Simulation summary

formula & symmetry & system & theory & remark & result \\
\hline
the reaction cyclo[C(CH2CH3)CH2CH2CHCH]* → EtCpH* + H* on Al/Ru-terminated RuAl(110) & - & EtCpH: 1-ethylcyclopentadiene & RPBE//rev-vdW-DF2 & - & activation barrier from the adsorbed reactant 0.34 eV \\
disilicon dinitride oxide & Cmc2$_{1}$ & sinoite-type, c < b < a setting, (001)[110] shear, all other stress components relaxed & PBEsol & - & true shear stress (at 1.4% shear strain) 0.96 GPa; true shear stress (at 3.5% shear strain) 2.38 GPa; true shear stress (at 7% shear strain) 4.74 GPa; true shear stress (at 10.5% shear strain) 7.07 GPa; true shear stress (at 14% shear strain) 9.34 GPa; true shear stress (at 17.5% shear strain) 11.5 GPa \\
reaction Ru(cymene)(chd)* → Ru(chd)* + cymene* on Ru(10-15) precovered with 11.8 H per nm² & - & 1.69 nm² cell, chd: 1,3-cyclohexadiene, cymene: p-cymene & harmonic transition-state theory on r2SCAN+rVV10//rev-vdW-DF2 & the same calculation in rev-vdW-DF2 missed its lab check on clean surfaces' barriers; an adsorbate's ring lies on the surface, and has nearly left its metal; an adsorbed state may be short-lived; it may split as it lands; the barrier may be far too high, as the path may not begin at the reactant's lowest pose; the barrier may be far too high, as the top wasn't joined to the reactant; no saddle, as the path falls straight to the products; may be too fast, as any rise to the separated fragments isn't counted & log10 of the forward rate constant in s⁻¹ (200 °C) 6.3; log10 of the forward rate constant in s⁻¹ (300 °C) 7.5; log10 of the forward rate constant in s⁻¹ (400 °C) 8.3 \\
molybdenum & Im$\bar{3}$m & Cu_Mo-H_i pair, 108-site cell, d$_{pair}$ = 1.68 Å, 2 host neighbors in common, CN(H–Mo) = 3 & RPBE on rescaled r2SCAN geometries & not checked against measurements & binding energy (positive if they attract) 0.347 eV \\
polar Pca2_1 Hf$_{0.5}$Zr$_{0.5}$O$_{2}$(001) slab between the (110) faces of two tungsten electrodes shorted together & - & 8 cation monolayers, chemically ordered alloy, epitaxially strained bcc W, ideal abrupt monodomain, nonpolar reference cubic fluorite, Nb substituted for the electrode metal in the plane next to the film at the top interface & RPBE on r2SCAN+rVV10 geometries & not checked against measurements & difference between the polarities in the two interfaces' mean electron barrier (polarized up minus down) -0.24 eV; energy difference between the polarities (polarized up minus down) 0.67 J/m² \\
α-quartz silicon dioxide & - & Hf–Na complex (Hf$_{Si}$–Na$_{i}$), most stable geometry for each charge state & HSE06 & not checked against measurements & relaxation volume (charge +1, Fermi level at the valence band top) 38.3 Å³; relaxation volume (charge +1, Fermi level at the conduction band bottom) 55.1 Å³; slope of the formation energy with tensile biaxial strain in the (001) plane (charge +1, Fermi level at the valence band top) -152 meV/%; slope of the formation energy with tensile strain under uniaxial stress along [100] (charge +1, Fermi level at the valence band top, minimum over orientations) -108 meV/%; slope of the formation energy with tensile strain under uniaxial stress along [100] (charge +1, Fermi level at the valence band top, maximum over orientations) -4 meV/% \\
reaction Hf(cyclo[CCHCHCHCH])CpCl2* → HfCpCl2* + cyclo[CCHCHCHCH]* on Si-terminated HfSi(210) (axes b < c < a) & - & - & harmonic transition-state theory on r2SCAN+rVV10//rev-vdW-DF2 & the same calculation in rev-vdW-DF2 missed its lab check on barriers; an adsorbate's ring lies on the surface, and has nearly left its metal; no saddle was found on the path & log10 of the forward rate constant in s⁻¹ (200 °C) 7.0; log10 of the forward rate constant in s⁻¹ (300 °C) 8.2; log10 of the forward rate constant in s⁻¹ (400 °C) 9.1 \\
reaction 1/4 [CuCl]4(g) + 1/2 HCOOH(g) → Cu(s) + 1/2 CO2(g) + HCl(g) & - & - & r2SCAN+rVV10//rev-vdW-DF2 & this method missed its lab check, putting depositions too far uphill & electronic reaction energy -0.19 eV; reaction free energy with each gas at 1 bar (200 °C) -0.66 eV; reaction free energy with each gas at 1 bar (300 °C) -0.74 eV; reaction free energy with each gas at 1 bar (400 °C) -0.82 eV \\
Ge(C$_{2}$H$_{4}$O$_{2}$)(OH)$_{3}$⁻ (aq) & - & trigonal bipyramidal, singlet, ligand bound by 2 alcohol O; ligand, in any protonation state: ethylene glycol & B3LYP-D4/C-PCM with no outer waters & - & highest harmonic wavenumber 3808 cm-1 \\
gaseous CF3CH=CHCF3 & - & name: (E)-1,1,1,4,4,4-hexafluoro-2-butene & binary-encounter-Bethe (BEB) theory on G0W0 levels//ωB97X-D3(BJ) & this method missed its lab check & peak total electron-impact ionization cross section 13.6 Å² \\
bare Cu$_{2}$O (111) substrate & - & Ga atom (in C4H10Ga; bonded to 2 C, and to 2 O of the surface) of reacted GaEt3 (split into C4H10Ga (on O) and C2H5CuO (with CuO from the slab, with no bond to the surface)), adsorption density 0.81 nm⁻² & PBEsol ΔSCF on r2SCAN+rVV10 geometries & its lab check passed, but had no case like this; another termination may be more stable; the surface is metastable, as it has a lower form; includes a rearrangement of the slab; its calibration, in a metal, may not carry over; other products may be lower & core-level Ga 2p3/2 binding energy (from the vacuum level of the adsorbate-free surface, calibrated to one measured line) 1121.76 eV \\
zirconium monocarbide & Fm$\bar{3}$m & In substituting for C, chemical potentials bounded by the elemental phases or spontaneous vacancy formation, competing compounds not considered & r²SCAN & not checked against measurements & solution energy (Zr-rich, In from bulk In) 4.60 eV; solution energy (C-rich, In from bulk In) 5.75 eV \\